Calculated properties

TiN (space group Fm-3m), added Ta atom, having taken the site of one Ti, which it pushed off
functional: DFT-r2SCAN
partial charge on tantalum from Bader analysis: 2.06 e
μ(Ta): 0 μB
relaxation volume: 23.5 Å3
shortest tantalum-nitrogen distance: 2.15 Å

β-Si3N4(0001) with 6.0 NH2 and 6.0 NH per nm², surface N atom (bonded to H and Si, and to Si of the adsorbate; accepting an H bond from N, donating an H bond to N; level with the adsorbate-free surface's top heavy atom) beside the adsorbed product of the step N-SiH(NMe2)2* + H → N-SiH(NMe2)* + HNMe2 (earlier: SiH(NMe2)3 binds at N-H and loses NMe2 as HNMe2), coverage 0.67 per nm²
functional: r2SCAN on r2SCAN+rVV10 geometries
remark: the product may have lower forms
net Bader charge of the nitrogen atom in the ground state: -2.02 e
final-state Bader charge of N, including the core-hole charge: -1.62 e

SiH2CH3 adsorbed on Ru/Si-terminated CsCl-type RuSi(110) precovered with 3.1 PF3 per nm², surface cell area 0.97 nm²
functional: RPBE//rev-vdW-DF2
remark: the same calculation in rev-vdW-DF2 missed its lab check on clean surfaces
formation energy taking CH₄(g), SiH₄(g) and H₂(g) as reference states: -0.04 eV
adsorption energy penalty vs. the clean surface (positive = weaker binding): 0.39 eV

aqueous [Ru(C2H3N3)2(H2O)4]²⁺, octahedral, singlet, ligand bound by 2 ring N, protonated at ring N ×2; ligand, in any protonation state: 1,2,4-triazole
functional: ωB97M-V/SMD//B3LYP-D4 with no outer waters
E_HOMO: -8.088 eV
orbital energy of the possibly diffuse LUMO: 0.508 eV
solvation energy from a continuum solvent model: -792.9 kJ mol⁻¹
dipole moment about the center of mass: 8.99 D

diamond-cubic germanium, H–Si complex (Hᵢ–Si_Ge), at the measured lattice, charge 0, spin 1/2, about C3v symmetry, nucleus: H with 1 Si at 1.59 Å and 1 Ge at 1.74 Å, part of the defect, 1.74 Å from the atom with the most spin
functional: DFT-HSE06
remark: this charge is never the stable one; probably depends on the cell's size
¹H Fermi contact coupling: -52.1 MHz
electron–nuclear dipolar coupling A_dip of ¹H (A∥ = A_iso + 2A_dip): 14.4 MHz
Voronoi spin population of the atom: 0.092 electrons
spin-up minus spin-down s occupation in the atom's PAW sphere: -0.013 electrons
integrated p spin density inside the atomic PAW sphere: 0.008 electrons

NH₃* + Cl* → NH₂* + HCl* reaction on the θ phase of CuAl₂, (101) surface, Al/Cu-terminated
functional: RPBE//rev-vdW-DF2
activation barrier with respect to the separately adsorbed reactants: 1.37 eV

wurtzite ZnO (space group P63mc), Ag on Zn's site next to interstitial Li, charge 0, atom: Li with 3 O at 1.84 to 1.98 Å, 5 Zn at 2.42 to 2.64 Å and 1 Ag at 2.51 Å, part of the defect
functional: PBEsol ΔSCF on r2SCAN geometries
remark: such values missed their lab check, which had only other elements
Li 1s core-level shift with respect to Li_Zn in the -1 charge state: 1.53 eV

reaction Ti(N(CH3)2)3(Cp)* → Ti(N(CH3)2)2(Cp)* + N(CH3)2* on Si-terminated C54-TiSi2(111) precovered with 7.7 CH3 per nm², surface cell area 1.82 nm²
functional: rev-vdW-DF2
remark: this method missed its lab check on clean surfaces' barriers; the barrier may be too high, as the path starts above the reactants' lowest state; the surface itself rearranges; the layer rearranges into a higher form than its reference, and a lower one may exist; it binds differently on the clean surface
difference in gas-referenced transition-state energy between the covered and clean surfaces (covered − clean): 2.04 eV

gaseous Sn(Me-amd)2⁻, doublet, rearranged, anion of: bis(N,N'-dimethylacetamidinato)tin
functional: ωB97X-D3(BJ)
remark: the ion is at best metastable
zero point energy (ZPE): 7.151 eV

zincblende Si₀.₅Ge₀.₅ (space group #216), Pd replacing Si, an ordered alloy, charge -1, spin 1/2, about C1 symmetry, nucleus: Ge with 4 Si at 2.40 Å, 5.96 Å from the atom with the most spin
functional: PBEsol on HSE06 geometries
remark: not the lowest state that a search found; the ground state is unsure; sensitive to the k-mesh
Voronoi spin population of the atom: 0.018 electrons

amorphous indium-zinc oxide (1:1 In:Zn), O atom (bonded to 4 In; 3.69 Å from the defect) at an O vacancy holding two H (charge +2; as one H on metal and a hydroxyl; the missing O was bonded to 2 In and 2 Zn; nearest metals Zn at 1.9 Å, In at 2.1 Å, Zn at 2.6 Å, In at 3.0 Å and In at 3.6 Å)
functional: LAK on r2SCAN geometries
remark: such values missed their lab check; a learned potential made the glass
oxygen-17 quadrupolar coupling C_Q: -2.32 MHz

cobalt metal (space group #194), stretched along [0001] with all other stress components relaxed to a constant 8 GPa hydrostatic pressure, stress and strain in excess of their hydrostatic values
functional: RPBE
remark: past the first instability in PBEsol
true stress in tension at 27.5% strain: 40.1 GPa
true stress in tension at 30% strain: 40.1 GPa
true stress in tension at 32.5% strain: 40.1 GPa
true stress in tension at 35% strain: 39.8 GPa
true stress in tension at 37.5% strain: 39.3 GPa

Cl2 adsorbed on a free monolayer of WS2, coverage 0.72 per nm², intact
functional: RPBE-D3//r2SCAN+rVV10
remark: not checked against measurements
adsorption energy (negative if bound): -0.24 eV

TiI4 adsorbed on Al-terminated γ-TiAl(110) precovered with 6.6 C2H5 per nm², surface cell area 1.37 nm²
functional: r2SCAN+rVV10//rev-vdW-DF2
remark: the same calculation in rev-vdW-DF2 missed its lab check on clean surfaces; the surface itself rearranges; the energy of spin polarization is rev-vdW-DF2's; the program warned about an electronic state; may include a further rebuilding of the surface; the slab's lower magnetic state isn't used
adsorption energy E_ads (negative = bound): -0.70 eV

an O vacancy with added Cl near the interface of amorphous HfO2 on monolayer WSe2, 2.0 Å into the amorphous HfO2 from interface 1
functional: HISS
remark: one site in one model; the defect moves or rebonds away from this site; includes a wider rearrangement of the stack; a lower structure may be missing; not checked against measurements
reaction energy for passivation exchanging atoms with gas-phase Cl₂, Fermi level at mid-gap of monolayer WSe₂, exothermic negative: -2.89 eV
passivation reaction energy (negative if exothermic) from HCl, releasing 1/2 H2 (Fermi level at mid-gap of monolayer WSe2): -1.87 eV

bare GaN(10-10), Si atom (in H4Si2; bonded to 2 H and Si, and to N of the surface; one of 2 alike) of reacted Si2H6 (split into H4Si2 (on N) and 2 × H (on Ga)), coverage 1.01 per nm²
functional: r2SCAN+rVV10
remark: other products may be lower
min. Si-H bond distance: 1.48 Å
Si-H bond length (max): 1.55 Å
d_Si-Si: 2.39 Å
Si(adsorbate)-N(surface) bond distance: 1.74 Å
height h above the top non-H atom of the adsorbate-free slab: 1.6 Å

zincblende gallium(III) arsenide (space group #216), S–O complex (S_As–O_As), charge +1, spin 1/2, about Cs symmetry, nucleus: As with 4 Ga at 2.44 to 2.48 Å, 2.48 Å from the atom with the most spin, mean of 2 alike
functional: PBEsol on HSE06 geometries
remark: this charge is never the stable one
arsenic-75 quadrupolar coupling constant CQ: 32.1 MHz
Voronoi spin population of the atom: 0.078 electrons

gaseous SnOBr, name: bromooxotin
functional: G0W0@ωB97X-D3(BJ)//ωB97X-D3(BJ)
remark: not checked against measurements
binding energy of occupied level 13, counted from the highest, with levels of like energy grouped: 23.8 eV
binding energy of occupied level 14, counted from the highest, with levels of like energy grouped: 27.4 eV
binding energy of occupied level 15, counted from the highest, with levels of like energy grouped: 29.6 eV

breaking of the Si-Ge bond in a cluster model of SiGe, SiH₂(GeH₃)-GeH₃, on reaction with HF in the aqueous phase, associative attack at 1 molar etchant, with 4 more water molecules included explicitly
functional: ωB97M-V/SMD//B3LYP-D4
remark: this method missed its lab check; a structure keeps a stray imaginary mode; ωB97M-V's barriers for Ge and SiGe are far above those from measured etch rates
maximum Gibbs energy rise from the reactants or any minimum to a later transition state at 25 °C: 92.5 kJ mol⁻¹
per-bond log10 TST rate (rate in s⁻¹) for 1 M etchant at T = 25 °C: -3.4
log10 of the bimolecular Eyring rate constant per bond (L mol⁻¹ s⁻¹, 25 °C, dilute limit): -3.4

amorphous indium gallium zinc oxide with an atomic ratio of In:Ga:Zn = 1:4:1, In atom (neighbours O at 2.10, 2.14, 2.14 and 2.18 Å; H at 1.90 Å; nearest metal Ga at 3.20 Å; 1.9 Å from the defect) at interstitial H (charge -1; as H on metal; nearest metals In at 1.9 Å, In at 2.1 Å, Ga at 2.8 Å, In at 3.0 Å and Ga at 3.0 Å)
functional: LAK on r2SCAN geometries
remark: such values missed their lab check, which had only other elements; a learned potential made the glass; usually not the lowest form at this charge
¹¹⁵In nuclear quadrupole coupling constant (C_Q): 217 MHz
electric-field-gradient (EFG) asymmetry η: 0.33

N vacancy close to the Si₃N₄/GaN interface for the two polar orientations of GaN, GaN(000-1)/a-Si₃N₄, N face, interface 2, 3.7 Å into a-Si₃N₄, site coordinated by 3 Si
functional: DFT-HSE06
remark: one site in one model; includes a wider rearrangement of the stack; not converged with the cell's size; this method missed its lab check; includes rebonding
configuration-coordinate difference ΔQ between the +3 and +2 charge states: 5.9 amu^½ Å

H₂O₂-mediated oxidation of the SiGe model compound Si(GeH₃)(SiH₃)₂–H at the Si–H bond in water, 3 extra explicit H2O, [etchant] = 1 M, multistep oxidation pathway
functional: ωB97M-V/SMD//B3LYP-D4
remark: this method missed its lab check
maximum Gibbs energy rise from the reactants or any minimum to a later transition state at 25 °C: 145.8 kJ mol⁻¹
per-bond log10 TST rate (rate in s⁻¹) for 1 M etchant at T = 25 °C: -12.8
log10 of the bimolecular Eyring rate constant per bond (L mol⁻¹ s⁻¹, 25 °C, dilute limit): -12.8

HF* → F* + H* on Al-terminated Al₃Ti(110) with 15.0 F/nm² preadsorbed, surface cell area 1.4 nm²
functional: optB88-vdW//rev-vdW-DF2
remark: the same calculation in rev-vdW-DF2 missed its lab check on clean surfaces' barriers; the layer has a lower arrangement that the search missed; the barrier may be too high, as the path starts above the reactants' lowest state; the surface itself rearranges; counts from the reactant's rearranged layer; the top may be too high, as its layer is in a higher form than the reactant's; may include a further rebuilding of the surface; a lower path, on which other bonds change too, may exist; the saddle is mainly another motion than the bond's breaking
ETS relative to the gas-phase reactant: 1.31 eV
difference in gas-referenced transition-state energy between the covered and clean surfaces (covered − clean): 1.42 eV

AlN(10-10) slab with each top Al terminated by a single NH₂ and each top N by a single H, Cl atom (bonded to Si; accepting an H bond from N; one of 2 alike) of intact adsorbed SiH2Cl2, adsorbed at an areal density of 1.08/nm²
functional: HSE06 ΔSCF on r2SCAN+rVV10 geometries
remark: not checked against measurements; partly dissociated, with a bond stretched by over 18%
Cl 2p3/2 XPS chemical shift referenced to the Cl atom bonded to Si in the free SiH₂Cl₂ molecule: -4.81 eV